{"compound": "MgS2", "space_group": "R-3m", "system": "(11-20) surface, 9.8 Å film", "method": "vdW-DF-cx", "CBM depth below vacuum [eV]": 3.8}
{"compound": "trigonal BGa2InP4", "space_group": "P3m1, #156", "system": "Cd_In center, 1 in 4", "method": "PET-OMat-S (machine-learned potential)", "substitution energy E_sub [eV]": 0.5}
{"compound": "CaSO4", "space_group": "F-43m", "system": "(110) surface, 12.0 Å film", "method": "HSE06@PBE", "ionization potential (IP) [eV]": 8.7}
{"compound": "rhombohedral Pb5SeTe4", "space_group": "R-3m, #166", "method": "DFT-PBE", "calculated minimum direct band gap [eV]": 0.693}
{"compound": "orthorhombic zirconium mononitride", "space_group": "Immm, #71", "method": "rev-vdW-DF2", "density of electronic states g(E) within roughly 0.4 eV on either side of the Fermi level [states/eV per atom]": 0.330}
{"compound": "monoclinic GeSb4SnTe8", "space_group": "Cm, #8", "system": "sheet, 2 layers", "method": "PBE+D3(BJ)", "remark": "doubtful", "vacuum work function [eV]": 5.0}
{"compound": "hexagonal As2MoNb", "space_group": "P-6m2, #187", "system": "(11-20) surface plane, 4.8 Å film", "method": "DFT-PBEsol", "density of electronic states g(E) within roughly 0.2 eV on either side of the Fermi level [states/eV per atom]": 0.700}
{"compound": "HfTiSi4", "space_group": "F222", "system": "neutral Hf vacancy, 36-atom cell", "method": "DFT-PBE", "density of electronic states g(E) within roughly 0.4 eV on either side of the Fermi level [states/eV per atom]": 0.396}
{"compound": "trigonal AlGaP2", "space_group": "P3m1, #156", "system": "(11-20) surface plane, 11.5 Å film", "method": "HSE06@PBE", "ionization potential (IP) [eV]": 6.0}
{"compound": "monoclinic BiNbS2Se2", "space_group": "Pm, #6", "system": "sheet, 1 layer", "method": "r²SCAN+rVV10", "remark": "doubtful", "ionization potential (IP) [eV]": 5.7}
{"compound": "CdHgSe2", "space_group": "P3m1", "system": "(11-20) surface, 4.4 Å film", "method": "DFT-r2SCAN", "remark": "doubtful: it includes the strain energy of another functional's geometry", "surface energy γ [J m-2]": 0.2}
{"compound": "trigonal HfS2Se2Zr", "space_group": "P-3m1, #164", "system": "As_Se center, 1 in 8", "method": "r²SCAN+D3(BJ)", "substitution energy E_sub [eV]": 2.3}
{"compound": "ε-tungsten semicarbide", "system": "neutral V_W center, 27-atom cell", "method": "DFT-PBEsol", "density of electronic states g(E) within roughly 0.4 eV on either side of the Fermi level [states/eV per atom]": 0.473}
{"compound": "chalcopyrite silver thiogallate", "space_group": "I-42d, #122", "system": "(110) surface plane, 4.1 Å film", "method": "PBE+D3", "CBM depth below vacuum [eV]": 3.7}
{"compound": "4H-zinc sulphide", "space_group": "P6_3mc, #186", "system": "(11-20) surface plane, 9.5 Å film", "measured": "ZnS (phase not stated): ionisation energy = 7.6 eV", "method": "DFT-PBEsol", "ionization potential (IP) [eV]": 6.1}
{"compound": "β-NOTa", "system": "(001) surface plane, 10.3 Å film", "method": "TPSS", "ionization potential (IP) [eV]": 6.9}